Calculated properties

## wurtzite GaN (P63mc), complex formed by interstitial Be and Mn substituting for Ga, Cs-symmetric defect, net charge +1
HSE06 at r2SCAN's lattice results
mean distance from Be to 3 N neighbours (for the defect's Be): 1.684 Å